Simulation summary

DFT (r2SCAN) gives VTiN₃ (space group Cc, #9) a formation enthalpy of -1.11 eV per atom.
r2SCAN+D4 gives GaSeCl₇ (space group R3m, #160) a formation enthalpy of -0.89 eV per atom.
r2SCAN+rVV10 predicts that cubic BiNa₃ has a formation enthalpy of -0.49 eV per atom. Experimentally, BiNa3 (P63/mmc) has a formation enthalpy of -191 kJ/mol.
DFT (r2SCAN) gives PtLiSb (space group F4̄3m, #216) a formation enthalpy of -0.66 eV per atom.
DFT (PBEsol) predicts that LaBi (space group Fm-3m) has a formation enthalpy of -1.06 eV per atom. As measured, it has a formation enthalpy of -53 kcal/mol (NaCl type).
DFT (r2SCAN) gives Tc₃MoHf₂ (space group R3̄m, #166) a formation enthalpy of -0.33 eV per atom.
optB86b-vdW gives CdHgO₂ (space group C2/m, #12) a formation enthalpy of -0.81 eV per atom.
DFT (r2SCAN) gives NiCo₂Ti (space group P4/mmm, #123) a formation enthalpy of -0.27 eV per atom.